Computed values

BiTeO3I (P21/c, monoclinic) | HSE06+D3 | computed largest energy gap near the Fermi level: 3.422 eV | computed HOMO-LUMO gap: 3.422 eV
In2PbF4, sheet | r²SCAN | computed largest energy gap near the Fermi level: 3.089 eV | computed HOMO-LUMO gap: 3.089 eV
Ba6HfO8 (Fm-3m, cubic) | rMS-RPBEl | computed largest energy gap near the Fermi level: 3.044 eV | computed HOMO-LUMO gap: 3.044 eV
SnHfSe3 (P-1, triclinic), bismuth atom occupying a hafnium lattice site, 1 of 6 replaced | HSE06 | computed largest energy gap near the Fermi level: 0.435 eV | computed HOMO-LUMO gap: 0.000 eV
Tl2MnGeCl6 (R-3, rhombohedral) | M06-SX (remark: not the ground state) | computed largest energy gap near the Fermi level: 3.654 eV | computed HOMO-LUMO gap: 3.654 eV | maximum spin magnetic moment on a single atom: 4.598 μ_B
Hg3Zn3S4Se2 (Cm, monoclinic), neutral mercury-on-selenium antisite defect (next to 1 Hg and 3 Zn), 36-atom supercell | HISS+SOC | computed largest energy gap near the Fermi level: 1.012 eV | computed HOMO-LUMO gap: 1.012 eV
GdInO3 (P63cm), Ba substituting for Gd (site 2 of 2), 1 in 6 | r²SCAN | computed largest energy gap near the Fermi level: 2.378 eV | computed HOMO-LUMO gap: 0.000 eV
TiSi2C3 (P3m1, trigonal), hafnium atom occupying a titanium lattice site, 1 of 9 replaced | LDA | computed largest energy gap near the Fermi level: 1.087 eV | computed HOMO-LUMO gap: 1.087 eV
KAl2NbO6 (C2/c, monoclinic), neutral niobium vacancy, 40-atom supercell | AM05 | computed largest energy gap near the Fermi level: 3.021 eV | computed HOMO-LUMO gap: 0.000 eV
Ga2GeO5 (Pnnm, orthorhombic), phosphorus atom occupying an oxygen lattice site (site 2 of 4), 1 of 20 replaced | B3LYP | computed largest energy gap near the Fermi level: 2.368 eV | computed HOMO-LUMO gap: 2.368 eV | total spin moment per cell: 1 μ_B | maximum spin magnetic moment on a single atom: 0.428 μ_B
MgCdHgTe3 (P-4m2) | SG4 | computed largest energy gap near the Fermi level: 0.622 eV | computed HOMO-LUMO gap: 0.622 eV
Ga8Te3Se5 (P3m1) | rev-vdW-DF2 | computed largest energy gap near the Fermi level: 0.267 eV | computed HOMO-LUMO gap: 0.267 eV
K3H2F (Immm, orthorhombic) | HISS | computed largest energy gap near the Fermi level: 5.364 eV | computed HOMO-LUMO gap: 5.364 eV
Cs4Cu2SbBi (Amm2, orthorhombic) | DD-RSH-CAM | computed largest energy gap near the Fermi level: 1.932 eV | computed HOMO-LUMO gap: 1.932 eV
AgCd2GaTe4 (I-42m, tetragonal) | r²SCAN | computed largest energy gap near the Fermi level: 0.934 eV | computed HOMO-LUMO gap: 0.934 eV
YTiSi2O7 (C2, monoclinic), neutral oxygen vacancy (site 2 of 4), 33-atom supercell | TASK (remark: doubtful) | computed largest energy gap near the Fermi level: 1.728 eV